ZrAuZn (Immm, #71) | r²SCAN | Zr 4d contribution to N(EF) in states per eV per Zr atom 0.87 | Au 5d contribution to N(EF) in states per eV per Au atom 0.079 | Zn 3d contribution to N(EF) in states per eV per Zn atom 0.011
Sc5Mo2C7 (Cmmm, #65) | r²SCAN | Sc 3d contribution to N(EF) in states per eV per Sc atom 0.23 | Mo 4d contribution to N(EF) in states per eV per Mo atom 0.51 | C 2p contribution to N(EF) in states per eV per C atom 0.067
YAuSb2 (P4/nmm) | r²SCAN | Y 4d contribution to N(EF) in states per eV per Y atom 0.26 | Au 5d contribution to N(EF) in states per eV per Au atom 0.072 | Sb 5s contribution to N(EF) in states per eV per Sb atom 0.029 | Sb 5p contribution to N(EF) in states per eV per Sb atom 0.38
NiPd14Te (Amm2) | r²SCAN | Ni 3d contribution to N(EF) in states per eV per Ni atom 1.25 | Pd 4d contribution to N(EF) in states per eV per Pd atom 1.16 | Te 5s contribution to N(EF) in states per eV per Te atom 0.092 | Te 5p contribution to N(EF) in states per eV per Te atom 0.46